r²SCAN+U run on tetragonal Ca3Mn2Ge3O12 garnet finished: magnetic moment = 0.0 μB per atom
HSE06 run on KYNb6F18 [R3, rhombohedral] finished: calculated least direct gap = 2.23 eV, calculated band gap with spin-orbit coupling = 2.22 eV
r²SCAN run on Ni12IrZn3 [P4/mmm, tetragonal] finished: mean Bader basin volume (Ni) = 10.9 Å³, mean Bader basin volume (Ir) = 15.8 Å³, mean Bader basin volume (Zn) = 10.5 Å³
r²SCAN+U+rVV10 run on Na2MnI2Cl2 [C2/m] finished: quadrupole coupling size (Mn) = 43.3 MHz, highest NQR line (Mn) = 13.0 MHz, field gradient Vzz (I) = -19.1 ×10²¹ V/m², field gradient's asymmetry (I) = 0.03, quadrupole coupling size (I) = 318 MHz, highest NQR line (I) = 95.4 MHz